We ran DFT-PBEsol on La2SrTe2F4 (space group #139) (remark: doubtful) and found that its static relative permittivity is 16.4.
When ordered Ga0.75Al0.25P0.5As0.5 (space group #42) (sheared by +3.6% between the [010] and [001] axes) is calculated with DFT-r2SCAN, the static relative permittivity is 11.7.
We ran DFT-r2SCAN on Ga2Al3InN6 (space group #8) (+3% isotropic strain within the (001) plane) and found that its static relative permittivity is 10.4.
When ordered Ga0.8Al0.2P0.4As0.6 (space group #160) is calculated with DFT-PBEsol (remark: doubtful), the static relative permittivity is 13.7.
When Al4ScAs5 (space group #82) is calculated with DFT-PBEsol, the static relative permittivity is 12.3.
We ran DFT-PBEsol on Na2HOBr (space group #11) and found that its static relative permittivity is 7.3.
We ran DFT-r2SCAN on KO (space group #194) and found that its static relative permittivity is 8.4.
We ran DFT-PBEsol on Bi4Pt4Ti2Hf (space group #121) (remark: doubtful) and found that its static relative permittivity is 29.5.